Computed values

| Formula | Theory | Remark | log10 k∞ (s⁻¹), upper bound, 200 °C | log10 k∞ (s⁻¹), upper bound, 300 °C | log10 k∞ (s⁻¹), upper bound, 400 °C |
|---|---|---|---|---|---|
| gas-phase reaction WCl3(NH2)3 → WCl3(NH2)2 + NH2 | a collision-limit estimate on r2SCAN-D4//PBE0-D3(BJ) | not checked against measurements | -4.9 | -0.8 | 2.1 |